Computed values

According to HSE06, orthorhombic NiAu2CuSn2 (space group Immm) has a DOS near E_F (about ±0.2 eV) of 0.316 states/eV per atom. At the SCAN+rVV10 level, cubic Ru2GeSi (space group Fm-3m) shows a DOS near E_F (about ±0.2 eV) of 0.160 states/eV per atom and an average v_F of 9.439 10⁵ m/s. According to r²SCAN, Cu has a DOS near E_F (about ±0.2 eV) of 0.285 states/eV per atom, an average v_F of 11.41 10⁵ m/s, an isotropically averaged Drude plasma energy of 9.269 eV and an orientationally averaged ρλ figure of merit of 6.572 10⁻¹⁶ Ω m². Experimentally, it has a plasma energy of 9.3 eV (bulk). According to rSCAN, tetragonal HfZrN2 (space group P4/mmm) has a DOS near E_F (about ±0.2 eV) of 0.303 states/eV per atom, an average v_F of 10.26 10⁵ m/s and an energy per atom referenced to the P63/mmc structure of 68.77 meV per atom.